Formula & Symmetry & Method & Remark & Energy of mixing from Au8Sn and Ag8Sn in the I4/mmm structure [meV/atom] \\
\hline
Ag₄Au₄Sn intermetallic & Imm2, No. 44 & PBEsol+D3(BJ) & doubtful: it includes the strain energy of another functional's geometry & -43.24 \\